At the ωB97M-V//ωB97X-D3(BJ) level, gaseous PMe(NHtBu) (name: (tert-butylamido)(methyl)phosphorus) (remark: not checked against measurements) shows an adiabatic electron affinity EA_ad of 0.48 eV. At the HSE06 on r2SCAN geometries level, a Ga atom (neighbours O at 1.81, 1.84 and 1.91 Å; H at 1.59 Å; nearest metal Zn at 2.87 Å; 1.59 Å from the defect) at an O vacancy holding two H (charge 0; as two H on metals; the missing O was bonded to 2 Ga and 1 Zn; nearest metals Ga at 1.7 Å, Zn at 1.9 Å, Ga at 2.9 Å, Zn at 3.4 Å and Zn at 3.6 Å) in amorphous oxide of Ga and Zn in the atomic ratio 1:5 (remark: such values missed their lab check; a learned potential made the glass; includes a lasting rearrangement of the glass) shows a ⁷¹Ga quadrupolar coupling constant C_Q of 20.2 MHz and an asymmetry ηQ of the quadrupole coupling tensor of 0.24. At the HSE06 hybrid DFT level, a complex of a F substitutional on O and a Si substitutional on Hf in baddeleyite-type hafnium oxide (most stable configuration of each charge state) (remark: not checked against measurements) shows a ΔE_form at ε_vol = -1.5% (hydrostatic), q = -1, EF at VBM of 175 meV, a ΔE_form at ε_vol = +1.5% (hydrostatic), q = -1, EF at VBM of -159 meV, a formation enthalpy change of the defect in charge state -1 with -2% equibiaxial strain in the (001) plane, Fermi energy at the valence-band edge of 124 meV, a formation enthalpy change of the defect in charge state -1 with +2% equibiaxial strain in the (001) plane, Fermi energy at the valence-band edge of -273 meV, a formation energy relative to the unstrained crystal at -1% strain under [100] uniaxial stress, charge -1, Fermi energy at the valence band edge of 106 meV and a formation energy relative to the unstrained crystal at +1% strain under [100] uniaxial stress, charge -1, Fermi energy at the valence band edge of -113 meV. At the r2SCAN meta-GGA level, an O atom (bonded to 1 In, 2 Ga and 1 Zn; 2.96 Å from the defect) at interstitial H (charge -1; as H on metal; nearest metals Zn at 1.7 Å, In at 1.9 Å, Zn at 2.6 Å, Ga at 2.8 Å and Ga at 3.0 Å) in melt-quenched amorphous InGaZnO4 (quench rate 270 K/ps) (remark: such values missed their lab check; a learned potential made the glass; usually not the lowest form at this charge) shows a ¹⁷O QCC (C_Q) of 2.56 MHz and an asymmetry ηQ of the quadrupole coupling tensor of 0.67. At the r2SCAN+rVV10 level, an unsupported 10-cation-layer slab model of the rutile (P42/mnm) TiO2 (001) surface (2 by 2 cell, each surface having taken up 4 HCl for every 84 Å²) (remark: not checked against measurements) shows an average bond distance of surface chlorine coordinated by 1 cation of 2.27 Å, a mean QTAIM charge of surface chlorine bonded to 1 cation of -0.59 e, a mean d(M–O_2c) at the surface of 1.81 Å, a mean QTAIM charge of surface O with 2 nearest-neighbour cations of -1.06 e, an average metal–OH bond length of surface μ_2-OH of 2.00 Å and an average Bader charge on surface OH groups coordinated to 2 metal atoms of -0.62 e. According to HSE06-D3//r2SCAN+rVV10, acetylacetone (enol) adsorbed on bare monoclinic ZrO2(-111) (non-dissociative adsorption, θ = 0.75 nm⁻²) (remark: at best metastable, as a reacted form is lower in r2SCAN+rVV10) has an adsorbate binding energy Eb (more negative = stronger binding) of -1.88 eV. According to HSE06 hybrid DFT, Sc-doped, O-deficient Pca2_1 HfO2 with Sc on 6.25% of cation sites and O vacancies on 1.56% (charge-compensating) plus 1.56% (uncompensated) of the O sites (fully relaxed, one Hf30Sc2O62 special quasirandom structure (SQS), single-domain, x_1 along the long axis and x_3 along P, with P referenced to fluorite) (remark: not checked against measurements) has an elastic constant C11 of 365 GPa, an elastic constant C22 of 402 GPa, an elastic constant C33 of 402 GPa, an elastic constant C23 of 130 GPa, an elastic constant C13 of 107 GPa and an elastic constant C12 of 141 GPa. At the HSE06-D3(BJ)//r2SCAN+rVV10 level, the reaction Hf(CH3)3* + F* + Al(CH3)3(g) → Hf(CH3)4* + AlF(CH3)2(g) at a top Hf atom (originally bonded to 6 F) on HfF4 (amorphous) (1.39 nm² surface cell) (remark: not checked against measurements; one site of one small amorphous model) shows a ΔE of ligand uptake of 0.95 eV.